DFT results

According to DFT (r2SCAN), ordered K<sub>0.5</sub>Na<sub>0.5</sub>PO<sub>3</sub> (P1) has an ion-clamped dielectric constant of 2.25.
According to r2SCAN+rVV10, ordered Cs<sub>0.5</sub>K<sub>2</sub>Li<sub>0.5</sub>Sb (P6<sub>3</sub>/mmc) has a formation energy from the elements of -0.58 eV/atom.
According to r2SCAN+rVV10, Ag<sub>2</sub>BiI<sub>5</sub> (I4/m) has a formation energy from the elements of -0.34 eV/atom.
At the r2SCAN+rVV10 level, TlFeS<sub>2</sub> (I-4m2) shows a VB1–VB2 splitting at the VBM of 0.36 eV, a smallest splitting between the lowest and next conduction bands near the conduction band minimum of 0.13 eV and a smallest energy separation to the next band among states near the valence band maximum of 0.26 eV.